First-principles data

Compound & Symmetry & Case & Method & Remark & Result \\
\hline
CsKCuBrCl6 & I-4m2 & - & TM & - & calculated band-gap energy 0.65 eV \\
strontium hexafluorotitanate(112̄0) surface & R3̄m, no. 166 & 7.2 Å thick film & HISS & - & calculated direct band gap 8.154 eV \\
Co4AgAl5 & P4/mmm & - & PET-OMat-S (machine-learned potential) & without LO-TO splitting & highest phonon wavenumber at q = 0 (without LO–TO splitting) 388 cm^-1 \\
HfCrP(001) surface & Pnma, no. 62 & 14.9 Å thick film & vdW-DF-cx & - & magnetization M 0.13 μB per atom \\
CaPt₄Ge₂(001) surface & P4₂/mnm, no. 136 & 7.9 Å thick film & r2SCAN+SOC & doubtful: it includes the strain energy of another functional's geometry & surface energy 1.45 J/m^2 \\
Sc₄HfN₄ & I4/m, no. 87 & - & DFT (r2SCAN) & - & DOS within ~0.4 eV of EF 0.323 states/eV per atom \\
cubic rhenium trioxide & - & N_O, N doping level: 2.08% & DFT (PBEsol) & - & DOS within ~0.4 eV of EF 0.214 states/eV per atom \\
AgCu₂(101) surface & I4/mmm, no. 139 & 10.6 Å thick film & DFT (r2SCAN) & - & surface energy 1.38 J/m^2 \\